Compound; Space group; Case; Method; Remark; Result
clean GaAs(110); -; "surface As atom (bonded to 3 Ga, and to Hf of the adsorbate; 0.3 Å below the adsorbate-free surface's top heavy atom; one of 2 alike) beside the adsorbed product of the step Hf(NMe2)4 → Hf(NMe2)3* + NMe2*, coverage 0.74 per nm²"; PBEsol ΔSCF on r2SCAN+rVV10 geometries; "its lab check passed, but had no case like this; the product may have lower forms"; XPS chemical shift of As 3d5/2 from the substrate component -0.04 eV
neutral H atom interacting with a neutral Mn atom in vacuum; -; lowest electronic state found; scalar-relativistic r2SCAN; -; "energy gap between the two lowest electronic configurations found at 0.6 Å 0.86 eV; energy gap between the two lowest electronic configurations found at 0.7 Å 0.89 eV; energy gap between the two lowest electronic configurations found at 0.8 Å 0.87 eV; energy gap between the two lowest electronic configurations found at 0.9 Å 0.83 eV; energy gap between the two lowest electronic configurations found at 1 Å 0.80 eV; energy gap between the two lowest electronic configurations found at 1.1 Å 0.78 eV"
InAs; No. 216; C solute atom at an In lattice site, coherent TB on (111),, a rotation twin, charge +1; DFT (r2SCAN); not checked against measurements; "dopant segregation energy at the site closest to the fault plane, taken from the side of the polar fault with the lower dopant energy, negative values meaning segregation is favored 0.044 eV; dopant segregation energy at the most favorable site near the fault, taken from the side of the polar fault with the lower dopant energy, negative values meaning segregation is favored -0.035 eV"
substitutional Sn on an Ga site near the amorphous Al₂O₃/amorphous InGa₃Zn₂O₈ interface; -; 2.2 Å into the amorphous InGa3Zn2O8 from interface 1; TASK; "one site in one model; shallow levels aren't counted"; stable defect charge from VBM to CBM of amorphous InGa₃Zn₂O₈ 1 e
Al on Zr's site in amorphous Ni50Zr50; -; mean over sites; PBEsol on r2SCAN geometries; "the same calculation in r2SCAN missed its lab check; a learned potential made the glass; some hops differ from the host atom's; only 2 sites gave a value; sites were chosen for an easy hop of the host's atom"; ΔQ relative to Zr self-diffusion (ΔE_m − E_b, vacancy mechanism, E_b > 0 for attraction) 0.22 eV
tetragonal (P42/nmc) HfO2 with uncompensated vacancies on 3.12% of the O sites; -; clamped to the polar phase's (111) plane at -2% biaxial strain, in its own lowest orientation, Hf32O62 cell; HSE06 on r2SCAN+rVV10 geometries; "the same calculation in r2SCAN+rVV10 missed its lab check; the tetragonal cell is distorted, and is tetragonal only on average"; energy relative to the polar orthorhombic Pca2_1 film 9.7 meV per formula unit
β-ZrF4(-111); -; reaction Zr* + 4 F* + Si(CH3)3(OCH3)(g) → Zr vacancy + ZrF3(OCH3)(g) + SiF(CH3)3(g) at a top Zr atom (originally bonded to 6 F), 1.80 nm² cell; RPBE//r2SCAN+rVV10; r2SCAN+rVV10 missed its lab check on which materials etch; overall reaction energy, normalized per atom removed 0.33 eV
In-Zn-O in the amorphous phase (In:Zn at. ratio 2:1); -; "O atom (bonded to 3 In and 1 Zn; 3.86 Å from the defect) at an O vacancy holding one H (charge -1; as H on metal; the missing O was bonded to 3 In and 1 Zn; nearest metals Zn at 1.8 Å, In at 1.8 Å, In at 2.2 Å, Zn at 2.9 Å and In at 3.2 Å)"; DFT (r2SCAN); "not checked against measurements; a learned potential made the glass; it may ionize in a larger cell; metals trap two of the electrons, and in HSE06 such forms are almost never as stable as charge +1; without the cell's charged background, about 0.2 eV higher per unit of positive charge; with the core hole its sign may differ"; "O 1s XPS binding energy shift (initial-state approximation) referenced to the mean of all O sites in the defect-free film 0.43 eV; initial-state O 1s core-level binding energy shift relative to the same atom in the defect-free structure 0.09 eV"